First-principles data

We ran GGA-PBEsol on the (100) surface of tetragonal chromium monoboride (t_film = 7.2 Å) and found that its specific surface energy is 4.5 J m-2.

We ran MS-PBEl on the (100) surface of Y₂Au₂Bi [P4/mbm, No. 127] (t_film = 11.8 Å) (remark: doubtful: it includes the strain energy of another functional's geometry) and found that its specific surface energy is 1.1 J m-2.

We ran DFT-LDA on the (101) surface of IrNi₅Zn₄ [P4/mmm, No. 123] (t_film = 7.8 Å) (remark: doubtful: it includes the strain energy of another functional's geometry) and found that its specific surface energy is 2.9 J m-2.

When the (001) surface of ScIrAl₂ [Cmcm, No. 63] (t_film = 3.5 Å) is calculated with HSE (remark: doubtful: it includes the strain energy of another functional's geometry), the specific surface energy is 1.9 J m-2.

When the (100) surface of Ba₂Cu₂O₃ [C2/m, No. 12] (t_film = 19.4 Å) is calculated with GGA-PBEsol, the specific surface energy is 0.5 J m-2.

We ran GGA-PBEsol on the (100) surface of Hf₃CoGe₂ [Pnma, No. 62] (t_film = 15.8 Å) and found that its specific surface energy is 1.9 J m-2.

When the (101̄0) surface of Ti₂TaRu₆Al₃ [P3̄m1, No. 164] (t_film = 11.1 Å) is calculated with r2SCAN+SOC (remark: doubtful: it includes the strain energy of another functional's geometry), the specific surface energy is 2.8 J m-2.

We ran GGA-PBEsol on the (100) surface of BaNiZnAs2 [I-4m2] (6.1 Å film) and found that its specific surface energy is 0.9 J m-2.